Simulation summary

| crystal | symmetry | system | theory | remark | result |
|---|---|---|---|---|---|
| CaZn2SeO6 | No. 148 | cell parameters taken from CaZn2TeO6 | r2SCAN | - | softest optical mode frequency at q = 0 (negative if unstable) 28.01 cm-1; mean high-frequency relative permittivity 3.879; polarization-averaged long-wavelength refractive index 1.970; Δn (ne − no) -0.179 |
| InGa5B2N8 | No. 160 | - | PBEsol | doubtful | mean high-frequency relative permittivity 6.253; polarization-averaged long-wavelength refractive index 2.501 |
| Cs5AgCl4 | No. 139 | - | PBEsol | - | softest optical mode frequency at q = 0 (negative if unstable) 15.57 cm-1; mean high-frequency relative permittivity 3.153; polarization-averaged long-wavelength refractive index 1.776 |
| Ca2HgO3 | No. 166 | - | mTASK | - | harmonic mean of the directional hole effective masses 1.294 m0 |
| Ti2VWN2 | No. 99 | cell parameters taken from Ti2TaWN2 | HSE06 | - | density of electronic states g(E) within roughly 0.2 eV on either side of the Fermi level 0.434 states/eV per atom |
| AsNO | No. 9 | - | PBEsol | - | theoretical bandgap energy 2.5 eV |
| CuNCO | P21/m | - | PBEsol+D3(BJ) | - | theoretical minimum direct energy gap 3.206 eV |
| La2Ir | No. 164 | - | r2SCAN | - | density of electronic states g(E) within roughly 0.2 eV on either side of the Fermi level 0.747 states/eV per atom; average Fermi velocity 4.327 10⁵ m/s; directionally averaged bare plasma frequency 3.544 eV; in-plane Drude plasma frequency 3.548 eV; c-axis Drude plasma frequency 3.536 eV; ρ × λ (directional average) 20.42 10⁻¹⁶ Ω m² |
| Y2VSbO8 | No. 119 | cell parameters taken from Y2VAsO8 | HSE06+BSE | - | binding energy of the first direct exciton 2.069 eV; excitation energy of the lowest-lying bright excitonic state 3.699 eV; n(589 nm) with excitonic effects 1.984 |
| Cs2NiF5 | No. 123 | uniaxial strain ε = -3.6% along [001] | r2SCAN+rVV10 | - | magnetic moment 0.0 μB per atom |
| Hg2Mn2S3Te | No. 6 | cell parameters taken from Pb2Mn2S3Te | r2SCAN | - | magnetic moment 0.0 μB per atom |
| GaAl3BP5 | No. 160 | ε_biax = -2% in the (0001) plane | r2SCAN | - | static k value 10 |